DFT results

According to DFT-LDA, MnVP2 [P-3m1] has a total magnetic moment per atom of 0.3 μB/atom. At the revPBE level, Ba3TaTi2O9 [P4/mmm, no. 123] (-4.5% uniaxial strain along [100]) shows a total magnetic moment per atom of 0.0 μB/atom.